compound; space group; system; functional; remark; result
Pd2MgSr; R-3m; -; HSE06; doubtful: it includes the strain energy of another functional's geometry; E_form -0.72 eV per atom
ZnPdLa2As2O2; P-4m2; Pd_As^0, 32-atom cell; HSE06; -; density of states N(E) averaged over approximately EF ± 0.4 eV 0.277 states/eV per atom
CuNiYSi2(100) slab; I-4m2; 9.8 Å film; HSE06; -; theoretical bandgap energy 0.00 eV
NiCoLa; P-6m2; -; AM05; -; density of states N(E) averaged over approximately EF ± 0.4 eV 1.331 states/eV per atom
Ir2Rb3CsCl2Br10; Pmm2; -; PBEsol; -; E_form -1.15 eV per atom
Ge4SSeTe2; R3m; -; HISS; -; "theoretical widest gap in the density of states around EF 0.615 eV; theoretical occupied-unoccupied gap 0.615 eV"
V3Ir; Fm-3m; (110) surface, 4.2 Å film; MACE-MPA-0 (machine-learned potential); -; specific surface energy 2.39 J/m^2
WCr; Pm-3m; -; PET-OMat-S (machine-learned potential); -; atomic volume 13.9 A^3/atom
Cu5Ni7; Pmm2; -; r2SCAN; -; net magnetic moment μ 0.32 μB per atom
KSrNb2O6F; Immm; Hf substituting for Nb, 1 in 8; r2SCAN; doubtful: the moment doesn't fit the electron count, so bands are partly filled on this k-mesh; "total spin moment ms of the cell 0.551 μB; largest on-site spin moment 0.251 μB"
Pd4W; R-3m; H_i^0, 35-atom cell, from the pure elements; r2SCAN; -; energy of formation -0.10 eV
Ge6Si3C; I-4m2; Sn substituting for C, 1 in 5; r2SCAN; -; density of states N(E) averaged over approximately EF ± 0.4 eV 0.039 states/eV per atom
Pd; -; Si_Pd, 1 in 27; HSE06; -; substitution energy E_sub -2.67 eV
InAl3As2Sb2; R3m; (11-20) surface, 6.4 Å film; PBEsol; doubtful: the gap is so narrow that the bands may be crossed or inverted; theoretical bandgap energy 0.12 eV
VSiSb(100) slab; P4/nmm; 5.3 Å film; HSE06; doubtful: it includes the strain energy of another functional's geometry; specific surface energy 1.46 J/m^2
In6GaSn2; C2/m; (100) surface, 6.2 Å film; PBEsol; -; specific surface energy 0.48 J/m^2